RPBE run on AuCuIn in P3m1 finished: volume = 18.9 Å³ per atom
PBEsol run on Ti4Hf2C3N3 in Cm, no. 8 finished: volume = 10.4 Å³ per atom
PET-MAD-S 1.6 (machine-learned potential) run on Al5PAs4 in I-4m2, no. 119 finished: volume = 22.4 Å³ per atom
PET-OMat-S (machine-learned potential) run on Ga2Al4SbAs5 in P3m1 finished: volume = 24.7 Å³ per atom